Calculated properties

clinoenstatite-type magnesium metagermanate, at T = 600 K by r²SCAN -> 50% quantile of the κL-weighted phonon frequency distribution 82 cm-1, 90% quantile of the κL-weighted phonon frequency distribution 238 cm-1
pyrite-type osmium ditelluride by r²SCAN -> arithmetic mean of the phonon frequencies 158 cm-1, θD (from mean phonon frequency) 303 K, largest gap in the vibrational density of states (VDOS) 0 cm-1, vibrational zero-point energy 29.4 meV/atom, isochoric specific heat capacity (298 K) 0.160 J g⁻¹ K⁻¹
tetragonal ZnGaAlSe4 in I-4, at T = 300 K by r²SCAN -> intragranular κ_lat along the a axis (grain size 100 nm) 3.7 W m⁻¹ K⁻¹, phonon thermal conductivity in the b direction inside one 100 nm grain 3.7 W m⁻¹ K⁻¹, κL along c in a single 100 nm grain 4.9 W m⁻¹ K⁻¹
monoclinic Ag2TaF8 in C2/m by r²SCAN+rVV10 (remark: has imaginary modes; without LO-TO splitting) -> maximum zone-center phonon frequency (no LO-TO splitting) 697 cm-1